* Hf3Zr4N7 (C2/m), +3% biaxial strain in the (100) plane: PET-OMat-S (machine-learned potential) E_strained − E_unstrained 27.01 meV atom⁻¹, average in-plane normal stress (+ tensile, − compressive) 11.94 GPa
* vacancy-ordered double perovskite ZrCs₂I₆, biaxial ε_∥ = +1.6%, (001) plane: DFT-LDA E_strained − E_unstrained 1.377 meV atom⁻¹, average in-plane normal stress (+ tensile, − compressive) 0.317 GPa
* ordered SnS₀.₅Se₀.₅ (P4/mmm, No. 123), -0.8% uniaxial deformation along [100]: WC E_strained − E_unstrained 0.345 meV atom⁻¹, uniaxial stress (tension positive) -0.487 GPa
* Mo₂ZrN₃ (P6₃22, No. 182), ε_biax = +2.4% in the (11-20) plane, all other strains zero: PET-OMat-S (machine-learned potential) E_strained − E_unstrained 26.10 meV atom⁻¹, average in-plane normal stress (+ tensile, − compressive) 15.04 GPa
* Nb3VO8 (Cmmm), -2% uniaxial strain along [010]: SevenNet-0 (machine-learned potential) (remark: not the ground state) E_strained − E_unstrained 3.278 meV atom⁻¹, uniaxial stress (tension positive) -4.409 GPa
* AlW₆SiC₄ (P-6m2, No. 187), +1% uniaxial deformation along [1-100]: MACE-MPA-0 (machine-learned potential) E_strained − E_unstrained 0.864 meV atom⁻¹, uniaxial stress (tension positive) 2.293 GPa
* FePtNi (P3m1), +2% biaxial strain in the (0001) plane, other dimensions held: EAM (force field) E_strained − E_unstrained 11.90 meV atom⁻¹, average in-plane normal stress (+ tensile, − compressive) 7.500 GPa
* ZnCdSSe (P3m1, No. 156), -2.4% axial strain along [0001] at fixed cross-section: Stillinger-Weber (force field) E_strained − E_unstrained 5.403 meV atom⁻¹, uniaxial stress (tension positive) -3.090 GPa